compound  space group  system  functional  remark  result  experimental value
Pb2HfZrO6  R3m  at 1.5 GPa  DFT-PBE  -  volume change -1.175 %  -
SSeZr  -  freestanding sheet  DFT-r2SCAN  -  calculated electronic band gap 1.12 eV  -
Ni3Pt  Pm-3m  on the lattice of Ni3Fe  DFT-PBE  doubtful  avg. Fermi velocity vF 2.756 10⁵ m/s  -
InS (indium(II) sulfide)  P63/mmc  -  DFT-PBE  doubtful: it includes the strain energy of another functional's geometry  ΔHf -0.34 eV/atom  InS (Pnnm): formation enthalpy -138.1 kJ/mol (298.15 K)
Co2MnNi2W5  P4/mmm  -  DFT-PBE  -  density of electronic states g(E) within roughly 0.2 eV on either side of the Fermi level 1.155 states/eV per atom  -
I2Li4Se2Sr  P4/mmm  -1% [110] uniaxial strain  HSEsol  -  calculated minimum direct energy gap 2.950 eV  -
Al2O6SrZr  R32  -  HSE06@PBE  -  calculated electronic band gap 5.52 eV  -
C4Hf5Nb  P-3m1  -  DFT-PBE  doubtful: the k-mesh, or the interpolation on it, may be too coarse  density of electronic states g(E) within roughly 0.2 eV on either side of the Fermi level 0.327 states/eV per atom  -
Cd2CuGaTe4  Cm  -  MACE-MPA-0 (machine-learned potential)  -  mean atomic volume 32.6 A^3/atom  -
CsCuN2V  P-4m2  -  PET-OMat-S (machine-learned potential)  -  lowest Γ-point phonon frequency excluding acoustic modes (imaginary reported as negative) 43.45 cm-1  -
GaInSSe  R3m  -  GW (G0W0@PBE)  -  calculated electronic band gap 1.58 eV  -
CuAu-ordered In0.5Ga0.5P  P-4m2  +1.5% [110] uniaxial strain  DFT-PBEsol  -  ΔE vs. the undeformed cell 1.123 meV/atom; longitudinal stress in uniaxial tension (+) or compression (−) 1.121 GPa  -
ordered W0.5Mo0.5Se2  P-6m2  (0001) in-plane biaxial strain of +1.2%  PBE+D3(BJ)  doubtful  ⟨ε∞⟩ 13.84; direction-averaged n(0) 3.720  -
N2NbZr  P3m1  [1-100]–[0001] shear strain: +2.25%  CHGNet 0.3.0 (machine-learned potential)  -  shear stress τ 0.218 GPa  -
GaGe2SbTe5  P3m1  (0001) in-plane biaxial strain of +1.5%  rev-vdW-DF2  doubtful  density of electronic states g(E) within roughly 0.2 eV on either side of the Fermi level 0.268 states/eV per atom  -
FeO6V2  -  freestanding sheet  DFT-PBEsol  -  density of electronic states g(E) within roughly 0.2 eV on either side of the Fermi level 0.681 states/eV per atom; DOS spin polarization near EF -48.83 %; highest spin moment of any atom 3.117 μ_B  -
In2NP  Pmc21  -2% uniaxial strain along [100]  DFT-PBEsol  without LO-TO splitting  ω_max(Γ) 514 cm-1  -
O2SnZn  Pm  -  PBE+D3(BJ)  -  mean atomic volume 14.9 A^3/atom  -
B2 AuMg  Pm-3m  biaxially strained by +3% in the (111) plane, cell otherwise fixed  PET-OMat-S (machine-learned potential)  without LO-TO splitting  ω_max(Γ) 180 cm-1  -
O6PbSrTi2  P4/mmm  -1% [001] uniaxial strain  WC  doubtful  electron effective mass m* 0.61 m_e  -
ordered Si0.5Ge0.125Sn0.375  P2  biaxially strained by -3% in the (001) plane, cell otherwise fixed  DFT-r2SCAN  -  average nearest-neighbor distance 2.437 Å; minimum first-shell distance around Sn 2.530 Å; maximum first-shell Sn–neighbour separation r_max 2.682 Å  -
ordered Si0.5Ge0.5  Pmm2  biaxially strained by +3% in the (001) plane, cell otherwise fixed  GFN1-xTB (tight binding)  -  lowest Γ-point phonon frequency excluding acoustic modes (imaginary reported as negative) 64.46 cm-1  -
BiNiO3 (bismuth nickel oxide)  P4mm  -  DFT-PBE  -  mean atomic volume 11.8 A^3/atom  -
BaBi4Mg4Sr  P-3m1  +2.4% [1-100] uniaxial strain  GLLB-SC  -  electron effective mass m* 0.07 m_e  -